DFT results

Compound; Symmetry; Case; Theory; Remark; Result; lab value
alpha-Al2O3; R-3c; S on O's site, net spin 1 μB at charge +5 and 0 μB at charge +4; DD-r2SCAN; "it has rearranged away from the named sites; an unsure charge correction"; "charge-state transition level (5+/4+) referenced to the VBM 2.07 eV; charge-state transition level (5+/4+) under the CBM 8.08 eV"; -
monoclinic HfO2; P21/c; interstitial C, net spin 1 μB at charge +1 and 0 μB at charge 0; DD-r2SCAN; -; "charge-state transition level (1+/0) referenced to the VBM 4.20 eV; donor ionization energy (1+/0) 2.38 eV"; -
As substitutional at the Se site of freestanding single-layer 2H-WSe2; -; -; r2SCAN+rVV10+SOC; "depends on the cell's size; a carrier spreads over the cell; such values missed their lab check"; "acceptor ionization energy (0/1−) 0.40 eV; charge-state transition level (0/1−) under the CBM 1.01 eV; absolute (0/-1) transition level (vacuum level = 0) -4.69 eV"; -
rhombohedral YOF; -; yttrium-site zirconium (Zr_Y); DD-RSH-CAM; "less sure for a partly filled d or f shell; the carriers may be the host's own; a charge may not be stable; the host's gap may be too wide; this method missed its lab check"; "acceptor ionization energy (0/1−) 7.32 eV; charge-state transition level (0/1−) under the CBM 1.20 eV"; -
α-GeSe; Pnma; Y on Ge's site; r2SCAN+rVV10 with HSE06 band edges + a hydrogenic model with r2SCAN's band mass; this method missed its lab check; "charge-state transition level (1+/0) referenced to the VBM 1.35 eV; donor ionization energy (1+/0) 0.01 eV"; -
trigonal Te; -; carbon interstitial defect (C_i); r2SCAN+rVV10 with HSE06 band edges; "an unsure finite-size correction; a lower state may be missing; spin-orbit coupling matters here, and is left out; a charge may not be stable; this method missed its lab check"; "charge-state transition level (1−/2−) referenced to the VBM 0.58 eV; charge-state transition level (1−/2−) under the CBM 0.03 eV"; -
alpha-quartz SiO2; P3221, trigonal; complex of silicon-site boron and an oxygen vacancy defect (B_Si–Vac_O), N↑ − N↓ equivalent to 0 μB at q = +1 and 1 μB at q = 0, higher-lying local minimum at q = +1; r²SCAN; this method missed its lab check; "charge-state transition level (1+/0) referenced to the VBM 2.71 eV; donor ionization energy (1+/0) 3.89 eV"; -
monoclinic ZrO2; P21/c; vacancy of Zr, net spin 1 μB at charge -3 and 0 μB at charge -4; HSE06; one charge is never the lowest (negative U); "charge-state transition level (3−/4−) referenced to the VBM 1.76 eV; charge-state transition level (3−/4−) under the CBM 3.53 eV"; -
4H-SiC; -; silicon-site beryllium (Be_Si), hexagonal Si site, spin moment 1 μB in charge state -1 and 0 μB in charge state -2; r²SCAN; this method missed its lab check; "charge-state transition level (1−/2−) referenced to the VBM 0.82 eV; charge-state transition level (1−/2−) under the CBM 1.79 eV"; SiC (6H, P63mc): defect level above the valence band = 600 meV (for Be, 300 to 1000 K, acceptor, second of two levels, Hall data), defect level above the valence band = 0.6 eV (for Be, acceptor, second level, thermal ionisation)
I substitutional at the S site of freestanding single-layer 1T-SnS2; -; -; r2SCAN+rVV10; "depends on the cell's size; such values missed their lab check"; "acceptor ionization energy (0/1−) 2.10 eV; charge-state transition level (0/1−) under the CBM -0.15 eV; absolute (0/-1) transition level (vacuum level = 0) -5.01 eV"; -
zinc-blende InP; -; phosphorus-site gallium (Ga_P), μ_tot(q = 0) = 2 μB, μ_tot(q = -1) = 1 μB; HISS; "the spin is unsure; this method missed its lab check"; "acceptor ionization energy (0/1−) 0.95 eV; charge-state transition level (0/1−) under the CBM 0.78 eV"; -
alpha-TeO2; -; tellurium-site boron (B_Te); HSE06; the host's gap may be too narrow; "charge-state transition level (1+/1−) referenced to the VBM 0.84 eV; charge-state transition level (1+/1−) under the CBM 3.37 eV"; -